We ran HSE06 on r2SCAN geometries on an O atom (bonded to 1 In and 2 Ga; 3.98 Å from the defect) at an O vacancy with one H 3.4 Å away (charge +1; as H on metal; the missing O was bonded to 1 In and 3 Ga; the metals nearest to the vacant site are Ga at 1.8 Å, Ga at 2.0 Å, Ga at 2.2 Å, In at 2.7 Å and Ga at 3.3 Å) in amorphous In-Ga-O with In:Ga = 1:2 (remark: such values missed their lab check; a learned potential made the glass) and found that its quadrupole coupling C_Q of ¹⁷O is 6.04 MHz.

When K on Ga's site in wurtzite GaN [P63mc] (charge -2, atom: Ga with 4 N at 1.86 to 1.98 Å, 3.2 Å from the defect) is calculated with PBEsol ΔSCF on r2SCAN geometries (remark: such values missed their lab check, which had only other elements), the core-level Ga 2p binding-energy shift (relative to the perfect crystal) is -0.94 eV.

We ran r2SCAN meta-GGA on an O atom (bonded to 1 In and 2 Ga at 1.80 to 2.13 Å) in amorphous In-Ga-O with In:Ga = 2:1 (defect-free, melt-quenched sample 6) (remark: such values missed their lab check; a learned potential made the glass) and found that its quadrupole coupling C_Q of ¹⁷O is 5.97 MHz and its field-gradient asymmetry η is 0.31.

When an O atom (bonded to 1 In and 3 Zn; 2.93 Å from the defect) at an O vacancy holding one H (charge -1; as H on metal; the missing O was bonded to 1 In and 2 Zn; nearest metals Zn at 1.8 Å, In at 2.4 Å, Zn at 2.4 Å, In at 3.4 Å and Zn at 3.7 Å) in amorphous In-Zn-O with In:Zn = 1:1 is calculated with LAK on r2SCAN geometries (remark: such values missed their lab check; a learned potential made the glass; it may ionize in a larger cell; metals trap two of the electrons, and in HSE06 such forms are almost never as stable as charge +1), the quadrupole coupling C_Q of ¹⁷O is -1.71 MHz.